According to DFT (PBEsol), TiSiO4 [Cmmm] (+1.6% biaxial strain in the (001) plane) has a calculated VBM–CBM gap of 0.95 eV. At the MACE-MPA-0 (machine-learned potential) level, orthorhombic CuAlZr2O6 [Pmm2, no. 25] (pressurized to 5 GPa) shows an average volume per atom of 12.7 Å³ per atom. According to DFT (PBEsol), tetragonal Ta4N5 [I4/m, no. 87] (+1% isotropic strain within the (110) plane) has a lattice parameter c of 4.305 Å, a mass density of 13.09 g/cm³, a mean nearest-neighbour distance of 2.113 Å, a minimum first-shell coordination distance d_min of N of 2.074 Å, a maximum distance from N to its first-shell neighbors of 2.218 Å and a strain along the (110) plane normal of -0.611 %. As measured, unstrained Ta4N5 (tetragonal, I4/m) has a = 6.84, c = 4.241 Å. According to r2SCAN meta-GGA, tetragonal MoNb2N3 [P4/mmm, no. 123] has an average volume per atom of 10.6 Å³ per atom. According to DFT (PBE), TaTiSi2 [Cmmm] (+1.6% biaxial strain in the (010) plane) has a density of states within about 0.2 eV of the Fermi energy of 0.520 states/eV per atom, a ΔE vs. the undeformed cell of 8.433 meV/atom and a half-trace of the in-plane stress tensor (compression negative) of 5.243 GPa. At the DFT (PBE) level, cubic Ba2ZrSnO6 [Fm-3m, no. 225] shows a formation energy of -2.79 eV atom⁻¹. According to PBE+D3(BJ), rhombohedral ReSTe [R3m, no. 160] has a density of states within about 0.2 eV of the Fermi energy of 0.599 states/eV per atom and an average Fermi velocity of 4.196 10⁵ m/s. At the PBE+D3(BJ) level, hexagonal NbMoS4 [P-6m2, no. 187] (uniaxially strained by +0.75% along [11-20]) shows an average volume per atom of 18.0 Å³ per atom.